Computed values

Within r²SCAN, Ag1 La2 O1 Sc1 [P4/mmm] is found to have a mean Bader basin volume V$_{Bader}$ of La of 25.7 Å³, a mean Bader basin volume V$_{Bader}$ of Sc of 18.0 Å³, a mean Bader basin volume V$_{Bader}$ of Ag of 34.1 Å³ and a mean Bader basin volume V$_{Bader}$ of O of 12.8 Å³.

ordered HfTe$_{0.5}$Se$_{1.5}$ [P$\bar{3}$m1] was studied in HSE, where its theoretical smallest direct gap equals 0.65 eV, its bandgap calculated with spin–orbit coupling (SOC) equals 0.27 eV and its theoretical smallest same-k valence-to-conduction gap with SOC equals 0.39 eV.